Ba₂LaO₃, thin film exposing the (001) face, approximately 12 Å thick, indexed in the unit cell of the ordered structure by DFT (LDA) -> work function Φ 2.6 eV
Pd₁₂AlCd₃ (Im-3m) by PET-OMat-S (machine-learned potential) -> G_VRH 23.50 GPa, modulus of elasticity (Hill average) 66.72 GPa, highest zone-center phonon frequency of the computed cell 200.3 1/cm, energy of mixing ΔE_mix (reference states: Pd₃Cd and Pd₃Al, both in space group Pm-3m) 6.656 meV per atom, VRH Poisson's ratio 0.419
Pd₄Te(001) (P-42₁c), 5.7 Å thick layer by rVV10 -> DOS near E_F (about ±0.2 eV) 0.838 states/eV per atom
TeO₂ (P2₁2₁2₁), Ni on the Te site, with 12.5% nickel by MS1 -> total spin magnetic moment of the cell 2 Bohr magnetons, maximum site-projected spin moment 1.696 Bohr magnetons
Y₁₀Sn₃As₃ (P-62m), neutral As vacancy defect, pure-element reservoirs, 32-atom supercell by hybrid DFT (HSE06) (remark: doubtful: it includes the strain energy of another functional's geometry) -> formation energy E_f 4.6 eV
Ca₄MgGa₃ (P4/mmm), Hg on the Ga site (site 1 of 3), substituted fraction x = 1/12 by DFT (r2SCAN) -> energy of substitution -0.2 eV
CaO4Cl2, neutral O vacancy in a sheet, 28-atom cell, from the pure elements by SevenNet-0+D3(BJ) (machine-learned potential) -> formation energy E_f 0.5 eV
YScPt (P-62m), (10-10) surface, 6.1 Å film by r²SCAN+SOC -> DOS near E_F (about ±0.2 eV) 1.309 states/eV per atom